{"compound": "Cl at the Σ5 (210)[001] symmetric tilt grain boundary in bcc W", "system": "one solute atom per 0.90 nm²", "method": "r2SCAN", "remark": "only its sign was checked against measurements; the fracture surfaces are metastable", "Rice-Wang change in the work of separation per solute atom (negative if embrittling) (solute at its most stable site on either fracture surface) [eV]": -4.69, "change in the work of separation per area (solute at its most stable site on either fracture surface) [J/m²]": -0.84}
{"compound": "As-doped Σ3(110) twist grain boundary in bcc molybdenum", "system": "one solute atom per 0.84 nm²", "method": "r2SCAN", "remark": "only its sign was checked against measurements", "Rice-Wang change in the work of separation per solute atom (negative if embrittling) (solute at its most stable site on either fracture surface) [eV]": -2.36, "change in the work of separation per area (solute at its most stable site on either fracture surface) [J/m²]": -0.45}
{"compound": "interstitial C at the coincidence interface of Si-terminated CoSi2(111) with two sheets of graphene", "system": "one solute atom per 1.10 nm², matched at 3:7 surface cells, rotated by 10.9°, graphene strained by 0.1% and 0.1%", "method": "RPBE+D4", "remark": "the same calculation in r2SCAN missed its lab check; an idealized interface, with no sites tried inside the graphene; it's nearly two separate defects in one place; on the faces it's nearly two separate defects", "Rice-Wang change in the work of separation per solute atom (negative if embrittling) (solute on the CoSi2 fracture surface) [eV]": -0.01}
{"compound": "In impurity at the Σ5 (310)[001] symmetric tilt grain boundary in face-centered cubic Ir", "system": "one solute atom per 0.94 nm²", "method": "RPBE", "remark": "only its sign in r2SCAN was checked against measurements", "Rice-Wang change in the work of separation per solute atom (negative if embrittling) (solute left where the cleavage finds it) [eV]": -0.89}